[r2SCAN meta-GGA] C6H10N2O4 (space group Ibam), at 4 GPa: computed smallest direct gap = 1.704 eV
[GAM] SrNiMnGe2 (space group I-4m2), -1.5% biaxial strain in the (110) plane, other dimensions held (remark: doubtful): energy relative to the unstrained cell = 4.953 meV/atom, mean in-plane stress, positive in tension = -2.289 GPa
[SevenNet-l3i5 (machine-learned potential)] Fe2MnPd (space group Fm-3m): lowest optical phonon at the zone centre (negative if imaginary) = -121.3 cm⁻¹
[r2SCAN+D3(BJ)] C6Cl2N2S4 (space group P21/c), at 2 GPa: longest distance from S to its first shell of neighbours = 1.726 Å, change in volume = -9.871 %
[MS2] SnMo2S5Te (space group P3m1) (remark: doubtful: it includes the strain energy of another functional's geometry): formation energy = -0.47 eV/atom
[vdW-DF] ZrVS3Se (space group Pm), -0.75% uniaxial strain along [010]: net magnetic moment = 0.17 μB/atom
[HSE06+D3] GaSH (space group Amm2), in the GaSF lattice: computed smallest direct gap = 4.098 eV
[r2SCAN meta-GGA] WAsS5 (space group C2/c): volume = 22.6 Å³/atom